Calculated properties

[RPBE//r2SCAN+rVV10] Si(100)-(2×1), with one F on each dimer atom, etch step (*Si)2(*SiF)GeF → the surface without it + GeF2(g) (GeF2 leaving, with its neighbour's F; Ge in place of the reacting Si atom), 1.18 nm² cell (remark: r2SCAN+rVV10 missed its lab check on barriers; a higher saddle may lie on the way; for the first to leave a perfect terrace; the saddle covers only part of the step; the saddle may be that of another motion): activation barrier = 3.75 eV, reverse barrier (from an intermediate) = 0.19 eV, overall barrier (largest rise from any state to a later one, desorption included) = 3.75 eV
[HSE06-D3(BJ)//r2SCAN+rVV10] amorphous SiO2 surface with a coverage of 4.1 OH/nm², etch step (*O)3SiF + HBr(g) → (*O)2SiBrF + *OH (HBr breaking the Si-O back bond), cleavage of the 1.63 Å bond of the Si initially coordinated by F at 1.56 Å and O at 1.61, 1.62 and 1.63 Å, cell area 1.45 nm² (remark: r2SCAN+rVV10 missed its lab check on barriers; one patch of a glass that a learned potential made; one site of one small amorphous model; the surface is metastable, as it has a lower form): activation barrier (from the adsorbed state) = 1.31 eV, transition-state energy (relative to the separated reactants) = 0.72 eV, reverse barrier = 1.64 eV
[rev-vdW-DF2//r2SCAN+rVV10] OH-terminated amorphous Al2O3 (7.2 OH nm⁻²), reaction O-H* + Mo(NtBu)2(NMe2)2 → O-Mo(NtBu)2(NMe2)* + HNMe2 (Mo(NtBu)2(NMe2)2 = bis(tert-butylimido)bis(dimethylamido)molybdenum) at a full inhibitor layer of butylphosphonic acid (bound by BuPO3H2 + OH* → PC4H10O3* + H2O; 5.4 per nm²), less one molecule per cell,, cell footprint 1.11 nm² (remark: not checked against measurements; crowded by its periodic images; from a constrained structure, not a true saddle; one patch of a glass that a learned potential made; the reference layer relaxed to a lower form; the slab has a lower form): activation barrier (from the adsorbed state) = 9.03 eV
[r2SCAN+rVV10] bare WC(0001), ending in W, etch step Cl2(g) → 2 Cl (each on 3 W) (Cl2 breaking its Cl-Cl bond), simulation cell with a 0.88 nm² cross-section parallel to the surface (remark: not checked against measurements; no saddle was found): activation barrier (from the start of the path) = 0.00 eV
[r2SCAN+rVV10] 4H-SiC(000-1), with one F on each top C atom, etch step F2(g) → F (near the surface, with no covalent bond to it) + F (on its neighbour Si), with the surface's C-Si parted (the first reaction of F2 near the C-Si back bond of (*Si)3CF), simulation cell with a 0.98 nm² cross-section parallel to the surface (remark: this method missed its lab check on barriers; another bond may react more easily; on the hexagonally stacked one of this polytype's two terraces): activation barrier (from the adsorbed state) = 0.98 eV, transition-state energy (relative to the separated reactants) = 0.87 eV, reverse barrier = 1.55 eV, overall barrier (largest rise from any state to a later one) = 0.98 eV
[rev-vdW-DF2//r2SCAN+rVV10] OH-terminated amorphous HfO2 (6.7 OH nm⁻²), reaction SiMe2(nBu)(NMe2) → SiMe2(nBu)* + NMe2* (SiMe2(nBu)(NMe2) = butyl(dimethylamino)dimethylsilane), cell footprint 1.19 nm² (remark: r2SCAN+rVV10 missed its lab check on barriers; a lower path may exist; crowded by its periodic images; one patch of a glass that a learned potential made): activation barrier (from the adsorbed state) = 1.68 eV
[r2SCAN+rVV10] bare rutile SnO2(110), reaction HfCl4 → HfCl3* + Cl* (dissociative adsorption), cell cross-section 1.29 nm² parallel to the surface (remark: this method missed its lab check on barriers; sensitive to the slab's thickness; the saddle may be that of another motion): activation barrier (from the adsorbed state) = 0.51 eV, transition-state energy (relative to the separated reactants) = -2.76 eV, reverse barrier = 1.47 eV
[RPBE//r2SCAN+rVV10] NH2/NH-terminated β-Si3N4(0001) (6.0 NH2 nm⁻², 6.0 NH nm⁻²), reaction N-H* + Si(OEt)4 → N-Si(OEt)3* + EtOH (first ligand exchange), cell cross-section 1.50 nm² parallel to the surface (remark: r2SCAN+rVV10 missed its lab check on barriers; a higher saddle may lie on the way): activation barrier (from the adsorbed state) = 1.87 eV, transition-state energy (relative to the separated reactants) = 2.16 eV, reverse barrier (from the adsorbed products) = 0.95 eV, overall barrier (largest rise from any state to a later one, desorption included) = 2.16 eV
[rev-vdW-DF2//r2SCAN+rVV10] Ge(100)-(2×1), with one Cl on each dimer atom, etch step (*Ge)GeCl3 → *GeCl + GeCl2(g) (GeCl2 leaving; once the site has reacted with 2 HCl), 1.28 nm² cell (remark: r2SCAN+rVV10 missed its lab check on barriers; includes the strain of a crowded layer): activation barrier = 0.71 eV, reverse barrier (from the adsorbed products) = 0.79 eV
[r2SCAN+rVV10] Cl/Si(001)-(2×1) with ε∥ = +3.0%, reaction Sn (second layer) + Si (top layer) → Sn (top layer) + Si (second layer) (direct exchange between the top two layers; the two bonded atoms swap places directly, with no adatom or vacancy to help), cell cross-section 2.51 nm² parallel to the surface (remark: not checked against measurements): activation barrier = 3.35 eV, reverse barrier = 3.25 eV
[optB88-vdW//r2SCAN+rVV10] amorphous MoO3 surface bearing 4.1 OH groups per square nanometer, a model of the native oxide on Mo metal, reaction Ru(dmpd)2 → C14H21Ru* + H* (by C-H scission; Ru(dmpd)2 = bis(2,4-dimethylpentadienyl)ruthenium), cell footprint 1.46 nm² (remark: r2SCAN+rVV10 missed its lab check on barriers; a structure isn't fully relaxed; from a constrained structure, not a true saddle; includes a surface proton's move; its electronic state is in doubt; one patch of a glass that a learned potential made): activation barrier (from the adsorbed state) = 1.85 eV
[RPBE//r2SCAN+rVV10] TiN(111) capped by 1 ML O in the next-layer N positions, with one in three O bearing H, reaction OH* + AcOH → OAc* + H2O (AcOH = acetic acid), cell footprint 0.93 nm² (remark: r2SCAN+rVV10 missed its lab check on barriers; a lower path may exist; the saddle may be that of another motion): activation barrier (from the adsorbed state) = 2.72 eV, transition-state energy (relative to the separated reactants) = 2.43 eV
[r2SCAN+rVV10] Mo(110) with 0.9 O/nm² on the terrace, etch step *Mo + *O → MoO(g) (the Mo is an adatom, and takes O from the terrace), simulation cell with a 1.12 nm² cross-section parallel to the surface (remark: not checked against measurements; a higher saddle may lie on the way): activation barrier = 0.96 eV, reverse barrier (from the adsorbed products) = 0.51 eV
[HSE06-D3(BJ)//r2SCAN+rVV10 with a ωB97M-V cluster correction] (100) surface of Si0.5Ge0.5 in the 2×1 reconstruction with one Cl at each end of every dimer, etch step (*Ge)2(*GeCl)SiCl + HCl(g) → (*Ge)2SiCl2 + *GeHCl (HCl breaking the Si-Ge dimer bond), cleavage of the 2.46 Å bond of the Si initially coordinated by Cl at 2.04 Å and Ge at 2.38, 2.39 and 2.46 Å, cell area 1.22 nm² (remark: r2SCAN+rVV10 missed its lab check on barriers; one random arrangement of the alloy): activation barrier (from the adsorbed state) = 1.91 eV, transition-state energy (relative to the separated reactants) = 1.75 eV, reverse barrier = 1.92 eV, overall barrier (largest rise from any state to a later one) = 1.91 eV
[RPBE//r2SCAN+rVV10] Al(111) with 3.6 F/nm² on the terrace, etch step *AlF + *F → AlF2(g) (the Al is an adatom, and takes F from the terrace), simulation cell with a 1.10 nm² cross-section parallel to the surface (remark: not checked against measurements; a lower path may exist; the saddle may be that of another motion): activation barrier = 0.04 eV, reverse barrier (from the adsorbed products) = 0.62 eV
[rev-vdW-DF2//r2SCAN+rVV10] F-covered bixbyite In2O3(111) with 3.4 F atoms per nm², ligand transfer F* + Si(CH3)4 → CH3* + SiF(CH3)3, which hands CH3 to a top In atom (originally bonded to 3 O and 3 F), simulation cell with a 1.78 nm² cross-section parallel to the surface (remark: r2SCAN+rVV10 missed its lab check on barriers): activation barrier (from the adsorbed state) = 1.57 eV, transition-state energy (relative to the separated reactants) = 1.28 eV, reverse barrier (from the adsorbed products) = 1.49 eV, overall barrier (largest rise from any state to a later one, desorption included) = 1.57 eV